Computed values

At the PBEsol on HSE06 bands+SOC level, trigonal ZrLi2N2 (P-3m1) (biaxial ε∥ = -0.8%, (0001) plane) (remark: doubtful) shows an electron mobility μe normal to the strain plane at room temperature of 16.20 cm²/Vs.